Simulation summary

When a vacant oxygen site in β-potassium carbonate in C2/c, No. 15 (8f (0.17, 0.4, 0.69)) is calculated with HSE06 hybrid DFT (remark: further charges may be stable), the trap level Et − Ev (+2/+1) is 1.11 eV, the trap depth Ec − Et (+2/+1) is 4.68 eV, the trap level Et − Ev (+1/0) is 2.32 eV and the trap depth Ec − Et (+1/0) is 3.47 eV.
We ran r2SCAN meta-GGA on the (001) face of SrMg2Pd in Cmcm, No. 63 (Mg termination above SrPd) and found that its directionally averaged tensile surface stress is 0.6 N/m.
We ran r2SCAN with HSE06 band edges on Ce on Lu's site in Lu2Sn2O7 in Fd-3m (remark: further charges may be stable) and found that its unpaired electron count at charge +1 is 0.00 and its unpaired electron count at charge 0 is 1.
When a manganese atom occupying a calcium lattice site in calcium nitride fluoride (Ca2NF) in Fd-3m, No. 227 is calculated with HSE06 hybrid DFT, the trap level Et − Ev (+2/0) is 1.13 eV, the trap depth Ec − Et (+2/0) is 1.86 eV, the trap level Et − Ev (0/−1) is 1.87 eV, the trap depth Ec − Et (0/−1) is 1.13 eV, the trap level Et − Ev (−1/−2) is 2.38 eV and the trap depth Ec − Et (−1/−2) is 0.61 eV.